Simulation summary

- ilmenite-type SnZnO<sub>3</sub>: rigid-ion Morse (force field) volume 11.2 Å³ per atom
- tetragonal ordered Ta<sub>0.875</sub>Nb<sub>0.125</sub> (I4/mmm): r²SCAN volume 18.0 Å³ per atom
- cubic Ga<sub>2</sub>CoIr (Fm-3m), point defect Ir<sub>Co</sub><sup>0</sup>, 32-atom supercell: PBEsol+DMFT largest lasting moment of a d shell in the paramagnet 0.407 μB, largest instantaneous moment of a d shell 1.429 μB
- tetragonal In<sub>2</sub>TaTi (P4/mmm): DFT-LDA density of states within about 0.2 eV of the Fermi level 0.613 states/eV per atom, mean Fermi velocity 3.765 10⁵ m/s
- monoclinic InMgCsAs<sub>2</sub> (C2/m): AM05 formation energy -0.56 eV per atom
- calcite-type FeBO<sub>3</sub>, point defect V<sub>B</sub><sup>0</sup>, 40-atom supercell: HSE computed widest gap near the Fermi level 1.564 eV, computed gap between filled and empty levels 1.564 eV, net spin moment of the cell 3 μB, largest spin moment on one atom 4.247 μB
- BaCrSeO6 (C2), neutral Cu interstitial, 27-atom cell, from the pure elements: r²SCAN (remark: doubtful) formation energy -0.05 eV
- orthorhombic GaZnAuTi (Pmmm): r²SCAN+SOC density of states within about 0.4 eV of the Fermi level 0.547 states/eV per atom
- rhombohedral Zr<sub>2</sub>Al<sub>4</sub>C<sub>5</sub> (R-3m), point defect As<sub>Al</sub> (site 2 of 2), 1 of 12 replaced: GGA-PBEsol substitution energy 1.85 eV
- monoclinic ordered Hf<sub>0.5</sub>Zr<sub>0.25</sub>Ti<sub>0.25</sub>Se<sub>2</sub> (C2/m), isolated sheet, 2L: r²SCAN+D3(BJ) electron affinity 5.32 eV
- LiMnF4 (P21/c), (010) surface, 4.6 Å film: r²SCAN+rVV10 computed band gap 2.64 eV
- triclinic ordered SnS<sub>1.5</sub>Te<sub>0.5</sub> (P1), point defect Se<sub>Te</sub> (site 1 of 2), 1 of 4 replaced: r²SCAN+D3(BJ) lattice constant a 3.751 Å, lattice constant b 6.494 Å, lattice constant c 12.99 Å, mean distance from the doped site to its 3 nearest neighbours 2.707 Å, change in volume per atom -1.492 %